Simulation summary

crystal & symmetry & theory & result \\
\hline
Rh5As4P & P4/mmm & r2SCAN+rVV10 & average volume per atom 15.7 A^3/atom \\
Ni3PdPtCu3 & P4mm & LDA & calculated E_g 0.00 eV \\